DFT results

- SnCdSr (space group No. 186): HSE06 hybrid DFT formation energy per atom -0.6 eV/atom